DFT results

Within r2SCAN, BaNi5Sb3 (Cmcm) is found to have an avg. Bader vol. (Ba) of 25.5 Å3, an avg. Bader vol. (Ni) of 14.2 Å3 and an avg. Bader vol. (Sb) of 22.8 Å3.
Within r2SCAN, Tb₂Cr₂C₃ (C2/m, monoclinic) is found to have an avg. Bader vol. (Tb) of 16.2 Å3, an avg. Bader vol. (Cr) of 10.7 Å3 and an avg. Bader vol. (C) of 13.7 Å3.
Within r2SCAN, Co₃Ir (Pmm2, orthorhombic) is found to have an avg. Bader vol. (Co) of 10.4 Å3 and an avg. Bader vol. (Ir) of 16.1 Å3.
Ca₂CrTa₂O₈ (P-1, triclinic) was studied in r2SCAN+U, where its avg. Bader vol. (Ca) equals 11.6 Å3, its avg. Bader vol. (Cr) equals 12.0 Å3, its avg. Bader vol. (Ta) equals 9.5 Å3 and its avg. Bader vol. (O) equals 13.9 Å3.